{"formula": "Ir4MnTa3", "sg": "Cmmm", "xc": "DFT (r2SCAN)", "DOS within ~0.2 eV of EF [states/eV per atom]": 0.512, "near-EF spin polarization [%]": -6.81, "largest local spin magnetic moment μ_spin [μ_B]": 2.875}